- the reaction Ru(C2H5)Cp(CO)2(g) + 14 H2O(g) → Ru(s) + 7 CO2(g) + 2 CO(g) + 19 H2(g): ωB97M-V with measured sublimation enthalpies (remark: this method missed its lab check) reaction enthalpy at 298 K 6.51 eV
- reaction Ni(iPr-amd)2(g) + 2 SiH3N(CH3)2(g) → NiSi2(s) + 7 C2H4(g) + 6 HCN(g) + 9 H2(g), iPr-amd: N,N'-diisopropylacetamidinate: ωB97M(2) with measured sublimation enthalpies and rev-vdW-DF2's formation energy of the solid (remark: the same calculation in ωB97M-V missed its lab check) reaction enthalpy at 298 K 13.34 eV
- reaction ScCp3(g) + SiHCl3(g) + 5/2 H2(g) → ScSi(s) + 3 CpH(g) + 3 HCl(g): ωB97M-V with measured sublimation enthalpies and rev-vdW-DF2's formation energy of the solid (remark: this method missed its lab check) reaction enthalpy at 298 K 3.89 eV
- reaction 1/3 AlH3(N(CH3)3)(g) + 1/3 [CuI]3(g) → Cu(s) + 1/3 AlI3(g) + 1/3 N(CH3)3(g) + 1/2 H2(g): ωB97M-V with measured sublimation enthalpies (remark: this method missed its lab check) reaction enthalpy at 298 K -0.58 eV
- the reaction W((CH3)3CN)2(N(CH3)2)2(g) + 5/2 SiH3Cl(g) → WSi2(s) + 2 CH3C(CH2)CH3(g) + 2 CH3NCH2(g) + 1/2 SiCl2(g) + 2 H2(g) + 3/2 HCl(g) + 2 NH3(g): ωB97M(2) with measured sublimation enthalpies and rev-vdW-DF2's formation energy of the solid (remark: the same calculation in ωB97M-V missed its lab check) reaction enthalpy at 298 K 3.29 eV
- reaction Ir(MeCp)(chd)(g) + 6 HCOOH(g) → Ir(s) + C6H6(g) + 12 CO(g) + 21/2 H2(g), chd: 1,3-cyclohexadiene: ωB97M-V with measured sublimation enthalpies (remark: this method missed its lab check) reaction enthalpy at 298 K 8.97 eV
- the reaction MoCl5(g) + 11/3 SiH3CH3(g) → MoSi2(s) + 5/3 SiCl3CH3(g) + 9/2 H2(g) + 2 CH4(g): CCSD(T) with measured sublimation enthalpies and rev-vdW-DF2's formation energy of the solid reaction enthalpy at 298 K -7.75 eV
- the reaction W(CH3)6(g) + 12 O3(g) → W(s) + 6 CO2(g) + 9 H2(g) + 12 O2(g): CCSD(T) with measured sublimation enthalpies reaction enthalpy at 298 K -45.66 eV
- the reaction 5 Mo(CO)6(g) + 6 SiH2I2(g) → Mo5Si3(s) + 3 SiI4(g) + 30 CO(g) + 6 H2(g): CCSD(T) with measured sublimation enthalpies and rev-vdW-DF2's formation energy of the solid reaction enthalpy at 298 K 9.04 eV
- reaction Ni(EtCp)2(g) + 14 NH3(g) → Ni(s) + 14 HCN(g) + 23 H2(g): ωB97M-V with measured sublimation enthalpies (remark: this method missed its lab check) reaction enthalpy at 298 K 25.42 eV
- reaction of gaseous TiBr₄ with 3 SiH₃N(CH₃)₂(g) to give solid TiSi, 3 HN(CH₃)₂(g), 2 SiBr₂(g) and 3 H₂(g): CCSD(T) with measured sublimation enthalpies and rev-vdW-DF2's formation energy of the solid reaction enthalpy at 298 K 3.56 eV
- RhH(PF₃)₄ + O₂ reaction RhH(PF₃)₄(g) + 1/4 O₂(g) → Rh(s) + 4 PF₃(g) + 1/2 H₂O(g): ωB97M(2) with measured sublimation enthalpies (remark: the same calculation in ωB97M-V missed its lab check) reaction enthalpy at 298 K 0.89 eV